Calculated properties

| compound | space group | method | remark | formation energy [eV per atom] |
|---|---|---|---|---|
| beta-ruthenium tetraphosphide | - | DFT-LDA | doubtful: it includes the strain energy of another functional's geometry | -0.5 |
| Hf1 Mn1 Ru2 Sc2 | I4/mmm | vdW-DF2 | doubtful: it includes the strain energy of another functional's geometry | -0.5 |